First-principles data

* oxidation of the In–P bond in the InP cluster model In(OH)2(H2O)-PH2 by H2O2 in aqueous solution, +1 explicit H2O, [etchant] = 1 M, multi-step oxidation mechanism: ωB97M-V/C-PCM//B3LYP-D4 (remark: this method missed its lab check; probably too high, as this functional overestimates saddles with a long O-O bond; the metal has fewer neighbors than in many solids, so may react far more easily than its film; the metal may hold too few waters; ωB97M-V's barriers on metals are below measured ones) largest free energy barrier at 25 °C measured from the reactants or any preceding minimum 127.4 kJ/mol, log10 of the Eyring rate constant per bond (s⁻¹) at 25 °C and 1 M etchant -9.5
* neutral Si–O bond hydrolysis in Si(OH)2F–OSi(OH)3 (SiO2 cluster model) in water, associative reaction in pure water with 4 more waters included explicitly: ωB97M-V/SMD//B3LYP-D4 (remark: this method missed its lab check) largest free energy barrier at 25 °C measured from the reactants or any preceding minimum 50.3 kJ/mol, decadic logarithm of the Eyring–Polanyi rate per bond in s⁻¹ at 25 °C in neat water 4.0